Calculated properties

Formula	Space group	System	Method	Result
2H-MoS₂	P6₃/mmc	N interstitial (Nᵢ)	DD-RSH-CAM	distance from the N atom to its nearest neighbour, S (charge 0) 1.64 Å; distance from the N atom to its nearest neighbour, S (charge -1) 1.65 Å
zincblende CdS	F4̄3m	N interstitial (Nᵢ)	DD-RSH-CAM	distance from the N atom to its nearest neighbour, S (charge +3) 1.45 Å; distance from the N atom to its nearest neighbour, S (charge +1) 1.55 Å; distance from the N atom to its nearest neighbour, S (charge 0) 1.66 Å